DFT results

tetragonal germanium oxide, mercury-on-germanium substitution (Hg_Ge), charge -1, spin 1/2, about D2h symmetry, nucleus: Ge with 6 O at 1.86 to 1.91 Å, 5.77 Å from the atom with the most spin, mean of 2 alike by r2SCAN on HSE06 geometries (remark: the isotropic part lacks core polarization) -> ⁷³Ge isotropic HF parameter a 0.67 MHz, ⁷³Ge axial hyperfine parameter b (defined by A∥ = a + 2b) -0.03 MHz
germanium, substitutional mercury (Hg_Ge), at the measured lattice, charge -1, spin 1/2, about Cs symmetry, nucleus: Ge with 4 Ge at 2.44 to 2.45 Å, 3.94 Å from the atom with the most spin by HSE (remark: probably depends on the cell's size; sensitive to the k-mesh; the isotropic part lacks core polarization) -> ⁷³Ge isotropic HF parameter a -4.68 MHz, ⁷³Ge axial hyperfine parameter b (defined by A∥ = a + 2b) -1.60 MHz